First-principles data

crystal, space group, functional, Γ-point spin-phonon shift [cm^-1], wavenumber of the softest optical mode at Γ across the two spin configurations [cm^-1]
monoclinic Mn3Ni3N2, No. 5, r2SCAN, 98, 86